Computed values

According to DFT (r2SCAN), Al$_3$Ag$_6$Sr$_2$ in R$\bar{3}$c has a permittivity at 633 nm (ε1) of -10 and a permittivity at 633 nm (ε2) of 18.
At the DFT (r2SCAN) level, In$_4$AgMg$_2$Ca in R$\bar{3}$m shows a permittivity at 633 nm (ε1) of -19 and a permittivity at 633 nm (ε2) of 15.
At the DFT (r2SCAN) level, Sn$_2$CuZr in P4/nmm shows a permittivity at 633 nm (ε1) of 6.3 and a permittivity at 633 nm (ε2) of 25.
At the DFT (r2SCAN) level, AgMgSrGe$_2$ in I$\bar{4}$m2 shows a permittivity at 633 nm (ε1) of 2.3 and a permittivity at 633 nm (ε2) of 16.
At the DFT (r2SCAN) level, Zr$_3$Mg$_4$ in I4/mmm shows a permittivity at 633 nm (ε1) of -3.7 and a permittivity at 633 nm (ε2) of 24.
According to DFT (r2SCAN), VMn2Ir in Fm-3m has a permittivity at 633 nm (ε1) of 21 and a permittivity at 633 nm (ε2) of 27.
According to DFT (r2SCAN), ZrSi$_2$ in Pnma has a permittivity at 633 nm (ε1) of 6.5 and a permittivity at 633 nm (ε2) of 24.
According to DFT (r2SCAN), YScCuZn in F-43m has a permittivity at 633 nm (ε1) of -3.3 and a permittivity at 633 nm (ε2) of 11.
According to DFT (r2SCAN), Ca3Rh4Al12 in P63/mmc has a permittivity at 633 nm (ε1) of 7.8 and a permittivity at 633 nm (ε2) of 14.
At the DFT (r2SCAN) level, BaCa2Zn2 in Cmmm shows a permittivity at 633 nm (ε1) of -7.3 and a permittivity at 633 nm (ε2) of 8.9.
According to DFT (r2SCAN), Sc$_6$SbP$_3$S$_2$ in C2/m has a permittivity at 633 nm (ε1) of 6.4 and a permittivity at 633 nm (ε2) of 7.6.
According to DFT (r2SCAN), Au$_4$YLa in P4/mmm has a permittivity at 633 nm (ε1) of -2.0 and a permittivity at 633 nm (ε2) of 15.
At the DFT (r2SCAN) level, InPt$_2$LaSi in P4/nmm shows a permittivity at 633 nm (ε1) of 0.76 and a permittivity at 633 nm (ε2) of 13.
At the DFT (r2SCAN) level, Ga$_2$Cu$_2$PdNiZr$_2$ in P$\bar{4}$m2 shows a permittivity at 633 nm (ε1) of 3.9 and a permittivity at 633 nm (ε2) of 16.
At the DFT (r2SCAN) level, Sn$_3$Pd$_4$Ba$_2$As in P$\bar{4}$m2 shows a permittivity at 633 nm (ε1) of -8.4 and a permittivity at 633 nm (ε2) of 10.
At the DFT (r2SCAN) level, CdHg$_3$Ca$_4$ in R$\bar{3}$m shows a permittivity at 633 nm (ε1) of -8.7 and a permittivity at 633 nm (ε2) of 7.2.
According to r2SCAN+rVV10, LaSbTe in Pnma has a permittivity at 633 nm (ε1) of 3.1 and a permittivity at 633 nm (ε2) of 7.4.
According to DFT (r2SCAN), InIrTb in P$\bar{6}$2m has a permittivity at 633 nm (ε1) of -0.75 and a permittivity at 633 nm (ε2) of 14.
At the DFT (r2SCAN) level, Zn$_4$Cu$_2$Pd$_3$ in C2/m shows a permittivity at 633 nm (ε1) of -12 and a permittivity at 633 nm (ε2) of 8.5.
At the DFT (r2SCAN) level, Zn$_6$AuPd in C2/m shows a permittivity at 633 nm (ε1) of -17 and a permittivity at 633 nm (ε2) of 22.
At the DFT (r2SCAN) level, Pd$_2$NiSb$_4$ in C2/m shows a permittivity at 633 nm (ε1) of -9.4 and a permittivity at 633 nm (ε2) of 26.
According to DFT (r2SCAN), GaPdRuZr in I$\bar{4}$m2 has a permittivity at 633 nm (ε1) of 9.2 and a permittivity at 633 nm (ε2) of 21.
At the DFT (r2SCAN) level, MgZr6Zn23 in Fm-3m shows a permittivity at 633 nm (ε1) of 0.26 and a permittivity at 633 nm (ε2) of 21.
According to DFT (r2SCAN), Sr2Ag7Al3 in P2/m has a permittivity at 633 nm (ε1) of -11 and a permittivity at 633 nm (ε2) of 8.7.
At the DFT (r2SCAN) level, SrAg5Zn2 in Immm shows a permittivity at 633 nm (ε1) of -19 and a permittivity at 633 nm (ε2) of 8.4.
At the DFT (r2SCAN) level, V$_3$GeC in Cmcm shows a permittivity at 633 nm (ε1) of -2.1 and a permittivity at 633 nm (ε2) of 21.
According to DFT (r2SCAN), Sn$_2$In$_8$Mg in C2/m has a permittivity at 633 nm (ε1) of -27 and a permittivity at 633 nm (ε2) of 27.
At the DFT (r2SCAN) level, AlVZr$_2$ in P4/mmm shows a permittivity at 633 nm (ε1) of 10 and a permittivity at 633 nm (ε2) of 25.
According to DFT (r2SCAN), Y₃IrPtAl₂Sn₂ in Amm2 has a permittivity at 633 nm (ε1) of 5.7 and a permittivity at 633 nm (ε2) of 18.
According to DFT (r2SCAN), NaEuTl2 in Fm-3m has a permittivity at 633 nm (ε1) of -14 and a permittivity at 633 nm (ε2) of 11.
According to DFT (r2SCAN), Zn$_4$CuNi$_5$ in P4/mmm has a permittivity at 633 nm (ε1) of -7.8 and a permittivity at 633 nm (ε2) of 15.
According to DFT (r2SCAN), Sn$_6$Ni$_4$Sr in I$\bar{4}$2m has a permittivity at 633 nm (ε1) of 2.0 and a permittivity at 633 nm (ε2) of 23.